First-principles data

InGaZnO₄ with an amorphous structure, Zn atom (bonded to 5 O at 2.02 to 2.15 Å), undefected host, quenched structure no. 5 / HSE06 on r2SCAN geometries (remark: such values missed their lab check; a learned potential made the glass) / C_Q (e²qQ/h) of ⁶⁷Zn 4.2 MHz